Within LAK with a full core hole on r²SCAN geometries, an O atom (neighbours Zn at 1.96 Å (which has 4 O), In at 2.11 Å (5 O), In at 2.13 Å (5 O), Zn at 2.32 Å (4 O)) in a-InGaZnO₄ (low density, 4.75 g/cc) (defect-free, melt-quenched sample 3, broadened by 1 eV, energy scale aligned to the experimental peak of ZnO) (remark: not checked against measurements; a learned potential made the glass) is found to have a peak cross-section of the O K-edge absorption (1st of 3 peaks) of 1.01 Mb, a peak cross-section of the O K-edge absorption (2nd of 3 peaks) of 0.59 Mb and a peak cross-section of the O K-edge absorption (3rd of 3 peaks) of 0.36 Mb.